When Ga₃Al₅As₈ (space group P3m1, #156) is calculated with LDA, the calculated smallest direct gap is 0.773 eV. We ran PET-OMat-S (machine-learned potential) on HfZr₃C₄ (space group Pm-3m, #221) and found that its volume is 12.9 Å³/atom. When Cd4SSeTe2 (space group Cm) is calculated with HSEsol, the mean electron mass is 0.11 m_e. When zincblende AlN (-3% [110] uniaxial strain, lateral dimensions fixed) is calculated with TM, the calculated band gap is 3.10 eV. In the lab, unstrained AlN (zincblende, F-43m) shows a band gap of 5.4 eV (indirect).